Simulation summary

Within r²SCAN, In2LiSbO6 [R3, no. 146] is found to have a calculated minimum direct energy gap of 2.49 eV.
Within HSE, Be4Ba15O12Te7 [P-3m1, no. 164] is found to have a calculated minimum direct energy gap of 2.79 eV.
Within HSE, W4Mg3Se8Br6 [P312, no. 149] is found to have a calculated minimum direct energy gap of 2.03 eV.
SrPb3O6 [R3] was studied in HSE, where its calculated minimum direct energy gap equals 1.89 eV and its calculated band gap with SOC equals 0.97 eV.